First-principles data

4H-carborundum, B-P pair (B_C–P_C), 4H polytype, charge +1, spin 1/2, on the quasi-cubic site of C and the quasi-cubic site of C, about C1 symmetry, nucleus: C with 4 Si at 1.85 to 1.90 Å, 3.1 Å from the atom with the most spin | DFT-HSE06 | principal ¹³C hyperfine coupling constant of smallest magnitude: 1.47 MHz | ¹³C hyperfine tensor eigenvalue with the second-largest absolute value: 1.66 MHz | largest-magnitude principal component of the carbon-13 HFC tensor: 13.7 MHz | core-polarization contribution to the ¹³C isotropic hyperfine coupling constant: -4.49 MHz
diamond (carbon), B-Si pair (B_C–Si_C), charge 0, spin 1/2, about C3v symmetry, nucleus: C with 4 C at 1.53 to 1.55 Å, 4.2 Å from the atom with the most spin, mean of 3 alike | DFT-HSE06 | principal ¹³C hyperfine coupling constant of smallest magnitude: 3.11 MHz | ¹³C hyperfine tensor eigenvalue with the second-largest absolute value: 3.20 MHz | largest-magnitude principal component of the carbon-13 HFC tensor: 9.93 MHz | core-polarization contribution to the ¹³C isotropic hyperfine coupling constant: -2.19 MHz